Calculated properties

Task: estimate the LDA result for ⅔ H + ⅓ OH on the Si face of 3C-SiC(111) at −1% strain.
Answer: grafting energy -0.296 eV per site

Task: estimate the r²SCAN+rVV10 result for trigonal PdPbGe7As [P3m1].
Answer: magnetic moment 0.00 μB per atom

Q: What does r2SCAN meta-GGA give for a (001)-oriented surface of tetragonal LaHfTa5Mo3 [P4/nmm]?
A: The work function is 2.96 eV.

Task: estimate the r²SCAN+rVV10 result for rhombohedral Cs3Ta6Sn2Sb8 [R-3m].
Answer: formation energy -0.35 eV per atom